First-principles data

Formula & Space group & Case & experiment & Theory & Remark & Result \\
\hline
cotunnite-type strontium hydride & - & (001) facet, 10.8-Å-thick slab & - & GGA-PBEsol & - & computed band gap 2.8 eV \\
half-Heusler LiInSn & F$\bar{4}$3m, #216 & (110) facet, 7.1-Å-thick slab & - & GGA-PBE & - & work function 3.9 eV \\
ZrTiGe$_{2}$Si$_{2}$ & C2, #5 & (100) facet, 8.7-Å-thick slab & - & PET-MAD-S 1.6 (machine-learned potential) & - & surface energy 1.4 J/m2 \\
PbSbO$_{2}$Br & I4mm, #107 & (100) facet, 5.9-Å-thick slab & - & RPBE & - & ionization energy 5.2 eV \\
TiNbO$_{4}$ & Cmmm, #65 & - & - & r2SCAN meta-GGA & - & density of states within about 0.2 eV of the Fermi level 0.560 states/eV per atom \\
GaAlN2 & Pmn21 & O substituting for N (next to 1 Al and 3 Ga), 1 in 16 & - & GGA-PBE & doubtful: it includes the strain energy of another functional's geometry & substitution energy -0.5 eV \\
Al$_{2}$B$_{3}$P$_{5}$ & Cm, #8 & (010) facet, 6.8-Å-thick slab & - & PET-MAD-S 1.6 (machine-learned potential) & - & surface energy 1.1 J/m2 \\
Zn2SSe & R3m & (11-20) surface, 7.8 Å film & - & RPBE & - & electron affinity 3.5 eV \\
alpha-iron & - & (110) facet, 5.9-Å-thick slab & Fe (δ, Im-3m): mean surface energy 2.22 J/m² (high temperature, printed temperature unit doubtful) & GGA-PBEsol & - & surface energy 2.9 J/m2 \\
In6AlP2As5 & P1 & neutral In vacancy (site 6 of 6), 28-atom cell & - & B3LYP & - & computed widest gap near the Fermi level 0.554 eV; computed gap between filled and empty levels 0.000 eV \\
LiBaGaP2 & I-4m2 & (100) surface, 4.0 Å film & - & GGA-PBE & doubtful: it includes the strain energy of another functional's geometry & surface energy 0.5 J/m2 \\
Ti2N2S & Cmc21 & - & - & r2SCAN meta-GGA & - & computed band gap 1.5 eV \\
In2Ga2S3Se & Pm & Cd substituting for In (next to 1 Ga, 2 S and 1 Se), 1 in 8 & - & DFT-LDA & doubtful: it includes the strain energy of another functional's geometry & substitution energy 2.0 eV \\
HfSnS$_{4}$ & P3m1, #156 & - & - & PBE0 & - & computed widest gap near the Fermi level 2.731 eV; computed gap between filled and empty levels 2.731 eV \\
calcite-type gallium borate & R$\bar{3}$c, #167 & neutral H interstitial (H$_\text{i}$), vs. pure elements, 40 atoms/cell & - & DFT-LDA & doubtful: it includes the strain energy of another functional's geometry & defect formation energy 2.5 eV \\
ordered Ge$_{0.75}$Si$_{0.25}$O$_{2}$ & P2/m, #10 & substitutional In impurity at the Si site (In$_\text{Si}$), 1 out of 4 & - & r2SCAN meta-GGA & doubtful & net spin moment of the cell 0.364 μB; largest spin moment on one atom 0.038 μB \\
ordered Hf$_{0.25}$Ti$_{0.75}$N & Cmmm, #65 & neutral N-site vacancy (V$_\text{N}$) (next to 1 Hf and 5 Ti), 32-site supercell & - & GGA-PBEsol & - & density of states within about 0.4 eV of the Fermi level 0.398 states/eV per atom \\
Hf$_{2}$Ti$_{2}$AuZn & Cm, #8 & - & - & WC & doubtful: it includes the strain energy of another functional's geometry & energy of mixing from Hf4AuZn and Ti4AuZn in the C2/m structure 9.417 meV/atom \\
ordered Sc$_{0.5}$Al$_{0.5}$N & I4$_{1}$/amd, #141 & (001) facet, 8.3-Å-thick slab & - & GGA-PBEsol & - & ionization energy 3.8 eV \\
PtPdGe$_{2}$ & Pmn2$_{1}$, #31 & (100) facet, 7.4-Å-thick slab & - & GGA-PBE & - & mean distance to the nearest neighbour 2.494 Å; distance between the film's outermost nuclei 5.637 Å; shortest distance between two atoms 2.457 Å \\
η-AuSn4 & Ccce & (110) surface, 8.5 Å film & - & GGA-PBEsol & - & surface energy 0.5 J/m2 \\
SrCaMg4 & P63mc & (10-10) surface, 16.5 Å film & - & r2SCAN meta-GGA & - & density of states within about 0.2 eV of the Fermi level 0.729 states/eV per atom \\
Ge$_{5}$Si & P3m1, #156 & neutral Ge antisite on the Si site (Ge$_\text{Si}$), 24-site supercell & - & GLLB-SC & - & computed widest gap near the Fermi level 0.411 eV; computed gap between filled and empty levels 0.411 eV \\
Mg$_{6}$S$_{5}$Se & P3m1, #156 & neutral interstitial Mg (Mg$_\text{i}$), 36-site supercell & - & mBJ & - & computed widest gap near the Fermi level 2.739 eV; computed gap between filled and empty levels 1.315 eV \\
ordered Zr$_{0.5}$Ti$_{0.5}$O$_{2}$ & P2/c, #13 & neutral Zr-site vacancy (V$_\text{Zr}$), 36-site supercell & - & GGA-PBEsol & doubtful & largest spin moment on one atom 0.505 μB \\
Zr$_{2}$CN & R$\bar{3}$m, #166 & (11$\bar{2}$0) facet, 4.9-Å-thick slab & - & r2SCAN meta-GGA & doubtful: it includes the strain energy of another functional's geometry & surface energy 3.3 J/m2 \\
α-quartz germanium dioxide & P3$_{1}$21, #152 & (0001) facet, 17.1-Å-thick slab & - & r2SCAN+SOC & - & electron affinity 4.9 eV \\
ordered Sc$_{0.5}$Ga$_{0.5}$N & C2/m, #12 & - & - & GGA-PBEsol & - & volume 10 Å³/atom \\
Cd$_{12}$S$_{9}$TeSe$_{2}$ & P31m, #157 & - & - & LAK & - & hole mass (harmonic mean over directions) 0.431 m_e \\
Ba$_{2}$ScTaO$_{6}$ & Amm2, #38 & substitutional Cl impurity at the O site (Cl$_\text{O}$) (next to 2 Ta), 1 out of 18 & - & WC & doubtful: it includes the strain energy of another functional's geometry & substitution energy 3.3 eV \\
WSeTe & Pnnm, #58 & sheet, 1L nanosheet & - & GLLB-SC & - & hole mass (harmonic mean over directions) 0.444 m_e \\
lead selenite & - & sheet & - & GGA-PBEsol & - & hole mass (harmonic mean over directions) 2.241 m_e \\